The (110) surface of Ba2YNbO6 (space group Fm-3m) (11.9 Å film) was studied in MACE-MPA-0 (machine-learned potential), where its surface energy equals 1.2 J/m2. Within HSE12, the (010) facet of Cu2MnZn6 (space group C2/m) (3.8 Å slab) (remark: not the ground state; doubtful: it includes the strain energy of another functional's geometry) is found to have a surface energy of 1.0 J/m2. The (100) facet of IrPt (space group P4/nmm) (5.5 Å slab) was studied in vdW-DF (remark: doubtful: it includes the strain energy of another functional's geometry), where its surface energy equals 2.1 J/m2. The (11-20) facet of Au3Sr (space group R-3m) (11.7 Å slab) was studied in r²SCAN, where its surface energy equals 0.8 J/m2. The (010) facet of Hf2S3 (space group C2/m) (21.2 Å slab) was studied in HSE06 (remark: doubtful: it includes the strain energy of another functional's geometry), where its surface energy equals 0.7 J/m2. Within HSE06, the (100) facet of BaCaP2Zn (space group Cmc2_1) (4.2 Å slab) is found to have a surface energy of 0.7 J/m2. Within HSE06, the (110) facet of AgAuMg2 (space group Fm-3m) (6.9 Å slab) (remark: doubtful: it includes the strain energy of another functional's geometry) is found to have a surface energy of 0.9 J/m2. Within PET-OMat-S (machine-learned potential), the (110) facet of Ag4Au4Sn (space group I4/mmm) (18.9 Å slab) is found to have a surface energy of 0.9 J/m2.